{"formula": "Co2ZrSi2", "sg": "I4/mmm", "case": "W dopant on a Zr site, substituted fraction x = 1/5", "xc": "r2SCAN", "unit cell dimension a [Å]": 3.678, "c lattice constant [Å]": 9.628, "average nearest-neighbor distance at the 16-coordinate dopant site [Å]": 2.926, "per-atom volume change ΔV/V_0 [%]": -1.957}
{"formula": "MgYCuP2", "sg": "P3m1", "case": "(11-20) facet, 4.0 Å slab", "xc": "HSE06", "calculated smallest direct gap [eV]": 1.980}
{"formula": "Sn2Ge3", "sg": "I4_1", "case": "neutral Ge self-interstitial, 30-atom host supercell, Sn-rich regime", "xc": "HSE06", "remark": "doubtful: it includes the strain energy of another functional's geometry", "formation enthalpy [eV]": 3.13}
{"formula": "K3LaF6", "sg": "C2/m", "xc": "r2SCAN", "calculated band gap [eV]": 6.74}